First-principles data

Task: estimate the LDA+SOC result for rhombohedral RuAl6 [R-3].
Answer: D(E) averaged from about 0.2 eV below to about 0.2 eV above EF 0.269 states/eV per atom

Task: estimate the DFT (PBEsol) result for HfTi2N3 [P-3m1] (on the lattice of HfZr2N3).
Answer: D(E) averaged from about 0.2 eV below to about 0.2 eV above EF 0.445 states/eV per atom, orientationally averaged unscreened plasma frequency 5.696 eV, in-plane Drude plasma frequency 5.929 eV, bare c-axis plasma frequency ωp,c 5.200 eV, product of resistivity and electron mean free path, averaged over directions 9.143 10⁻¹⁶ Ω m² and ρλ perpendicular to the c-axis 8.193 10⁻¹⁶ Ω m²

Task: estimate the DFT-LDA result for gamma-TiAl [P4/mmm] (pressure: 5 GPa).
Answer: D(E) averaged from about 0.2 eV below to about 0.2 eV above EF 0.851 states/eV per atom and average band velocity magnitude at EF 3.907 10⁵ m/s

Task: estimate the DFT (PBEsol) result for MoIr [P-3m1].
Answer: D(E) averaged from about 0.2 eV below to about 0.2 eV above EF 0.800 states/eV per atom, average band velocity magnitude at EF 4.818 10⁵ m/s, orientationally averaged unscreened plasma frequency 6.482 eV, in-plane Drude plasma frequency 7.132 eV, bare c-axis plasma frequency ωp,c 4.933 eV and product of resistivity and electron mean free path, averaged over directions 6.981 10⁻¹⁶ Ω m²

Q: What does DFT (PBEsol) give for niccolite (NiAs) (pressure: 10 GPa)?
A: The D(E) averaged from about 0.2 eV below to about 0.2 eV above EF is 0.497 states/eV per atom, the orientationally averaged unscreened plasma frequency is 6.813 eV, the in-plane Drude plasma frequency is 6.761 eV, the bare c-axis plasma frequency ωp,c is 6.916 eV, the product of resistivity and electron mean free path, averaged over directions is 8.049 10⁻¹⁶ Ω m² and the ρλ perpendicular to the c-axis is 8.332 10⁻¹⁶ Ω m².

Task: estimate the DFT (r2SCAN) result for rock-salt ZrC [Fm-3m] (+3% biaxial strain in the (001) plane).
Answer: D(E) averaged from about 0.2 eV below to about 0.2 eV above EF 0.131 states/eV per atom, orientationally averaged unscreened plasma frequency 3.212 eV, in-plane Drude plasma frequency 3.228 eV, bare c-axis plasma frequency ωp,c 3.182 eV, product of resistivity and electron mean free path, averaged over directions 33.26 10⁻¹⁶ Ω m² and ρλ perpendicular to the c-axis 32.78 10⁻¹⁶ Ω m²

Q: What does vdW-DF-cx give for hexagonal AuIn2Sn [P-6m2]?
A: The D(E) averaged from about 0.2 eV below to about 0.2 eV above EF is 0.405 states/eV per atom.

Task: estimate the DFT (PBE) result for cubic RuGa [Pm-3m] (fixed RuSi cell).
Answer: D(E) averaged from about 0.2 eV below to about 0.2 eV above EF 0.820 states/eV per atom and average band velocity magnitude at EF 5.080 10⁵ m/s